formula & space group & system & method & remark & result \\
\hline
Ta2Te3 & - & Se substituting for Te (site 1 of 3) in a sheet, 1 in 18 & r2SCAN+SOC & - & density of states within about 0.4 eV of the Fermi level 0.336 states/eV per atom \\
orthorhombic ScHfPt4Si2 & Amm2, #38 & neutral point defect Si_Pt (site 1 of 2), 32-atom cell & r2SCAN+SOC & - & density of states within about 0.4 eV of the Fermi level 0.334 states/eV per atom \\
CaMg3Al8 & P3m1 & Ge substituting for Al (site 4 of 4), 1 in 24 & BEEF-vdW & - & density of states within about 0.4 eV of the Fermi level 0.427 states/eV per atom \\
Ba8Pt5 & Amm2 & - & DFT (PBEsol) & - & density of states within about 0.4 eV of the Fermi level 0.592 states/eV per atom \\
Fe2CoPd & P4/mmm & Pt substituting for Pd (site 1 of 2), 16.7% Pt & r2SCAN meta-GGA & - & density of states within about 0.4 eV of the Fermi level 0.558 states/eV per atom; spin polarisation near the Fermi level -58.12 %; net spin moment of the cell 48.98 μB; largest spin moment on one atom 3.221 μB \\
γ-TiAl & P4/mmm, #123 & point defect Cu_Ti, 1 in 16 & DFT (PBEsol) & - & density of states within about 0.4 eV of the Fermi level 0.852 states/eV per atom \\
tetragonal TaCu2Al & P4mm, #99 & neutral point defect Al_Ta, 32-atom cell & DFT (PBEsol) & - & density of states within about 0.4 eV of the Fermi level 0.403 states/eV per atom \\
orthorhombic Au8Ag3Al2 & Cmmm, #65 & point defect Ge_Al, 1 in 4 & HSE06 hybrid DFT & doubtful: it relaxed to a cell whose proportions differ from the given one's by over 8% & density of states within about 0.4 eV of the Fermi level 0.269 states/eV per atom \\